Simulation summary

low-density amorphous InGaZnO4 (4.75 g/cm³) with an O vacancy (168-atom model no. 2, EF = E_CBM, chemical potential from ½O2) was studied in DFT-HSE06 (remark: a learned potential made the glass; not checked against measurements), where its E_f at the most stable site (q = +2) equals 3.05 eV and its E_f at the most stable site (q = 0) equals 2.47 eV.
interstitial hydrogen in amorphous indium gallium zinc oxide (In:Ga:Zn = 1:3:6) (154-atom model no. 5, EF = E_CBM, chemical potential from ½H2) was studied in DD-PBE0 (remark: a learned potential made the glass; not checked against measurements), where its E_f at the most stable site (q = +1) equals -0.48 eV and its formation energy at the most stable site in charge state -1 (hydride only at charge -1) equals 0.03 eV.